## WRhPt [Imm2]
HSE12s results
computed band gap: 0.0 eV

## ordered PdIn₀.₅Ga₀.₅ [P4/mmm]
PET-MAD-S 1.6 (machine-learned potential) results
elastic constant C44: 49.90 GPa
Poisson's ratio (Hill average): 0.385
longitudinal speed of sound in a polycrystal: 3.984 km/s
transverse speed of sound in a polycrystal: 1.723 km/s
elastic Debye temperature: 230.0 K